Computed values

With GGA-PBEsol, we obtain for Fe1 V11 [Immm, #71] a density of states within about 0.4 eV of the Fermi energy of 1.331 states/eV per atom, a modulus of rigidity (Hill average) of 45.42 GPa, an E_VRH of 127.0 GPa, a Poisson's ratio (Voigt–Reuss–Hill average) of 0.398, an aggregate compressional wave velocity VP of 6.292 km/s and a shear sound speed (polycrystalline) of 2.590 km/s.
Calculations on MoWCr10 [P-1] with OFR2 yield a density of states within about 0.4 eV of the Fermi energy of 0.755 states/eV per atom.
Calculations on Mn8 Nb1 Ru3 [P3m1, #156] with DFT-LDA yield a density of states within about 0.4 eV of the Fermi energy of 1.161 states/eV per atom.
Calculations on Au2 Co7 Y3 [R-3m, #166] with GGA-PBEsol yield a density of states within about 0.4 eV of the Fermi energy of 1.171 states/eV per atom, a spin polarisation in the vicinity of the Fermi level of -54.28 % and a maximum local spin moment of 1.268 μB.
Calculations on B4 Cr1 Lu1 [Cmmm, #65] (on the lattice of ScCrB4) with r2SCAN meta-GGA yield a density of states within about 0.4 eV of the Fermi energy of 0.191 states/eV per atom.
Calculations on Mn1 Sc2 Zn1 [Cmmm, #65] (spins 120° spiral) with WC yield a density of states within about 0.4 eV of the Fermi energy of 1.251 states/eV per atom, a maximum local spin moment of 1.591 μB and an E − E(FM start) of 86.89 meV per Mn atom.
Calculations on W2Mn3Au [P63/mmc] with PBEsol+SOC yield a density of states within about 0.4 eV of the Fermi energy of 1.212 states/eV per atom, a maximum local spin moment of 0.458 μB and a maximum absolute local orbital moment of 0.009 μB.
With HSE06 hybrid DFT, we obtain for Ag3 Ba2 O6 Y1 [P4/mmm, #123] (at 12 GPa) a density of states within about 0.4 eV of the Fermi energy of 0.076 states/eV per atom.
Calculations on Ta2TiSiC4 [P3m1] (P3m1 order with 20% unlike pairs) with HSEsol yield a density of states within about 0.4 eV of the Fermi energy of 0.212 states/eV per atom.
Calculations on As1 Hf6 Mn1 P1 [P-6, #174] (spins ferromagnetic) with DFT-LDA yield a density of states within about 0.4 eV of the Fermi energy of 0.828 states/eV per atom and a spin polarisation in the vicinity of the Fermi level of -0.15 %.
With HSE06 hybrid DFT, we obtain for Ir2 Tl5 [C2/c, #15] a density of states within about 0.4 eV of the Fermi energy of 0.404 states/eV per atom.
With GGA-PBEsol, we obtain for Au2 Cr1 [Pnma, #62] (at 3 GPa) a density of states within about 0.4 eV of the Fermi energy of 0.672 states/eV per atom and a maximum local spin moment of 3.373 μB.